## tetragonal Al2CS (space group I-42d, No. 122)
r2SCAN meta-GGA results
net moment: 0.00 μB/atom

## orthorhombic copper dichloride (space group Pnnm, No. 58)
r2SCAN+rVV10 results
net moment: 0.00 μB/atom

## orthorhombic ScGaO3 (space group Pnma, No. 62)
HSEsol results
net moment: 0.00 μB/atom

## monoclinic Cr8MnNi3 (space group C2/m, No. 12)
r2SCAN meta-GGA results
net moment: 0.41 μB/atom